Computed values

Crystal; Space group; System; Method; Remark; Result
tetragonal Zr2TaSi2 (211) surface; P4/mbm; -; the study of adsorption in BEEF-vdW (on RPBE's structures); -; spread of the adsorption energy of H over BEEF-vdW's ensemble 0.06 eV
trigonal Ni2Te; P-3m1; -; DFT-LDA; -; formation energy -0.16 eV/atom
monoclinic Ca8ZrTi15O40; Cm; -; r2SCANh; -; "computed band gap with spin-orbit coupling 4.39 eV; density 3.58 g/cm³; energy above competing phases 41 meV/atom"
In32GeP31; P-43m; -; r2SCAN+rVV10; -; computed band gap 0.00 eV
tetragonal Ca2YW2O8(AsO4); I41/a; -; HSE06 with spin-orbit coupling where it matters, over all directions; -; mean electron effective mass 2.35 m_e
LaPd2Cu; Pnma; (100) surface; r2SCAN meta-GGA; -; surface energy 1.26 J/m2
triclinic TeSe; P1; Al at an interstitial site; a hydrogen-like model (on r2SCAN+rVV10's band mass); a hydrogen-like estimate; defect's donor level, below the conduction-band bottom 0.00 eV
tetragonal K3O(NO2); I4cm; -; HSE06 hybrid DFT; -; computed band gap 1.31 eV